Computed values

PW91 gives the (010) surface of TiSi (Cmmm) (4.1 Å film) a DOS within ~0.2 eV of EF of 0.502 states/eV per atom.
HSE03 gives a sheet of trigonal SiSSe (P3m1, trigonal) (2-layer) a computed band gap Eg of 0.99 eV.